With r2SCAN+rVV10, we obtain for the polar Pca2₁ phase of ZrO2 doped with N on 3.12% of anion sites and compensated by vacancies on 1.56% of O sites ((111) film, 0% biaxial strain, Zr32O61N2 supercell, uniform switching with O crossing the cation planes via Pbcm) (remark: this method missed its lab check; real films switch at far lower fields) an ideal coercive field from the steepest point of the switching energy profile, forward of 15.3 MV/cm and an intrinsic coercive field for backward switching, from the steepest slope of the energy path of 14.4 MV/cm.
With DFT (LDA), we obtain for wurtzite AlN with 2.08% of the anions replaced by As (Al48N47As cell relaxed to zero stress, spatially uniform P reversal passing through the layered hexagonal configuration) (remark: the same calculation in r2SCAN+rVV10 missed its lab check; real films switch at far lower fields) an ideal coercive field from the steepest point of the switching energy profile, forward of 28.6 MV/cm and an intrinsic coercive field for backward switching, from the steepest slope of the energy path of 28.6 MV/cm.
With r2SCAN+rVV10, we obtain for polar orthorhombic (Pca21) Hf0.5Zr0.5O2 with Zn on 3.12% of the cation sites and compensating vacancies on 1.56% of the O sites ((001) film at -2% biaxial strain, one quasi-random Zr16Hf15ZnO63 cell, uniform polarization reversal with oxygen crossing the cation planes, through Pbcm) (remark: this method missed its lab check; real films switch at far lower fields) an ideal coercive field from the steepest point of the switching energy profile, forward of 17.0 MV/cm and an intrinsic coercive field for backward switching, from the steepest slope of the energy path of 17.8 MV/cm.
With DFT-r2SCAN, we obtain for Sr-doped polar orthorhombic Hf0.75Zr0.25O2 (Pca2₁) with Sr on 3.12% of cation sites and charge-compensating vacancies on 1.56% of O sites (no applied stress, one quasirandom Hf23Zr8SrO63 supercell, single-domain homogeneous reversal by way of the T phase (P4_2/nmc)) (remark: the same calculation in r2SCAN+rVV10 missed its lab check; real films switch at far lower fields) an ideal coercive field from the steepest point of the switching energy profile, forward of 13.3 MV/cm and an intrinsic coercive field for backward switching, from the steepest slope of the energy path of 9.7 MV/cm.